Computed values

Q: What does r2SCAN give for the (100) surface of RuInSi2P5 (P1) (remark: may be polar)?
A: The γ_surf is 1.08 J m⁻².

Q: What does r2SCAN give for a Pt2Cu(0001) slab (#164)?
A: The γ_surf is 1.11 J m⁻².

Q: What does r2SCAN give for a ZnBePN3(100) slab (#9)?
A: The γ_surf is 1.41 J m⁻².

Task: estimate the r2SCAN result for a CaAgAsO4(010) slab (#63).
Answer: γ_surf 0.71 J m⁻²

Q: What does r2SCAN+U give for a (110)-oriented surface of NiTeO3 (nickel tellurite) (#62)?
A: The γ_surf is 0.61 J m⁻².

Task: estimate the r2SCAN result for an Ir4SnSb3(101) slab (#25).
Answer: γ_surf 1.12 J m⁻²

Q: What does r2SCAN give for a SrLa3Al4O12(100) slab (#229)?
A: The γ_surf is 1.50 J m⁻².

Q: What does r2SCAN give for the (100) surface of FePt2Cu (P4/mmm)?
A: The γ_surf is 2.15 J m⁻².

Q: What does r2SCAN give for a HfAu(101) slab (#63)?
A: The γ_surf is 1.52 J m⁻².

Q: What does r2SCAN give for the (10-17) surface of LiLuO2 (R-3m)?
A: The γ_surf is 0.83 J m⁻².

Q: What does r2SCAN give for a MgFe2Ir2(001) slab (#129)?
A: The γ_surf is 0.58 J m⁻².

Q: What does r2SCAN give for the (0001) surface of Mg3Ni5Pt (P6322)?
A: The γ_surf is 1.77 J m⁻².

Q: What does r2SCAN give for an YPdIn2(021) slab (#63)?
A: The γ_surf is 1.10 J m⁻².

Q: What does r2SCAN+rVV10 give for a TeSe3(10-10) slab (#152)?
A: The γ_surf is 0.20 J m⁻².

Task: estimate the LDA result for a Li2PrAlO4(001) slab (#121).
Answer: γ_surf 1.20 J m⁻²

Q: What does r2SCAN+rVV10 give for the (10-1) surface of Ba2CaB2N4 (P21/c)?
A: The γ_surf is 0.98 J m⁻².